Compound, Case, Theory, Remark, Result
a-InGaZnO (In:Ga:Zn = 2:3:1), hydroxyl's O at interstitial H (charge +1), r²SCAN with half a core hole, such values missed their lab check; a learned potential made the glass; some sites aren't minima in HSE06; some sites include a lasting rearrangement of the glass, "centroid of the O K-edge absorption (over 528 to 548 eV, with 1 eV broadening, calibrated to ZnO's measured peak, highest of 34 sites) 540.87 eV; scatter (1σ) of the centroid of the O K-edge absorption (over 34 sites) 0.37 eV; centroid of the O K-edge absorption (over 528 to 548 eV, with 1 eV broadening, calibrated to ZnO's measured peak, mean over the 4 sites where it's bonded to 2 Ga) 540.35 eV; centroid of the O K-edge absorption (over 528 to 548 eV, with 1 eV broadening, calibrated to ZnO's measured peak, mean over the 3 sites where it's bonded to 2 In and 1 Zn) 540.14 eV; centroid of the O K-edge absorption (over 528 to 548 eV, with 1 eV broadening, calibrated to ZnO's measured peak, mean over the 6 sites where it's bonded to 3 In) 539.77 eV; centroid of the O K-edge absorption (over 528 to 548 eV, with 1 eV broadening, calibrated to ZnO's measured peak, mean over the 9 sites where it's bonded to 1 In and 1 Ga) 540.24 eV"
amorphous In-Ga-O with In:Ga = 1:2, O atom (of those within 4 Å) whose 1s level changes most at an O vacancy (charge +2), r²SCAN with a full core hole, such values missed their lab check; a learned potential made the glass; some sites include a lasting rearrangement of the glass, "centroid of the O K-edge absorption (over 528 to 548 eV, with 1 eV broadening, calibrated to ZnO's measured peak, mean over the 8 sites where it's bonded to 3 Ga) 538.88 eV; centroid of the O K-edge absorption (over 528 to 548 eV, with 1 eV broadening, calibrated to ZnO's measured peak, mean over the 5 sites where it's bonded to 2 In and 1 Ga) 538.45 eV; centroid of the O K-edge absorption (over 528 to 548 eV, with 1 eV broadening, calibrated to ZnO's measured peak, mean over the 6 sites where it's bonded to 2 In and 2 Ga) 538.67 eV; centroid of the O K-edge absorption (over 528 to 548 eV, with 1 eV broadening, calibrated to ZnO's measured peak, mean over the 16 sites where it's bonded to 1 In and 2 Ga) 538.59 eV; shift of the onset of the O K-edge absorption (relative to the same atom without the defect, mean over 37 sites) -0.02 eV; shift of the onset of the O K-edge absorption (relative to the same atom without the defect, lowest of 37 sites) -1.62 eV"
a-InGaZnO (In:Ga:Zn = 3:1:2), "random O atom, pristine", LAK with a full core hole on r²SCAN geometries, such values missed their lab check; a learned potential made the glass, "centroid of the O K-edge absorption (over 528 to 548 eV, with 1 eV broadening, calibrated to ZnO's measured peak, mean over the 5 sites where it's bonded to 2 In and 1 Zn) 538.41 eV; centroid of the O K-edge absorption (over 528 to 548 eV, with 1 eV broadening, calibrated to ZnO's measured peak, mean over the 4 sites where it's bonded to 2 In and 2 Zn) 538.25 eV; centroid of the O K-edge absorption (over 528 to 548 eV, with 1 eV broadening, calibrated to ZnO's measured peak, mean over the 5 sites where it's bonded to 3 In) 538.34 eV; centroid of the O K-edge absorption (over 528 to 548 eV, with 1 eV broadening, calibrated to ZnO's measured peak, mean over the 3 sites where it's bonded to 3 In and 1 Ga) 538.46 eV; centroid of the O K-edge absorption (over 528 to 548 eV, with 1 eV broadening, calibrated to ZnO's measured peak, mean over the 11 sites where it's bonded to 3 In and 1 Zn) 538.27 eV; centroid of the O K-edge absorption (over 528 to 548 eV, with 1 eV broadening, calibrated to ZnO's measured peak, mean over the 7 sites where it's bonded to 1 In, 1 Ga and 1 Zn) 538.37 eV"